Simulation summary

Crystal  Method  Remark  Transition-state energy relative to the separately adsorbed reactants [eV]
reaction of adsorbed Al(CH₃)₂ with adsorbed RuF₅ to form adsorbed Al(CH₃)₂F and RuF₄ on Ru(0001)  optB88-vdW//rev-vdW-DF2  the same calculation in rev-vdW-DF2 missed its lab check; only an estimate, as no saddle converged; a reactant or product has no intact minimum; the top lies below the separated reactants or products  -0.27
reaction CH₃CCCCH* + O* → CH₂CCCCH* + OH* on the Mo(110) surface  rev-vdW-DF2  this method missed its lab check  1.59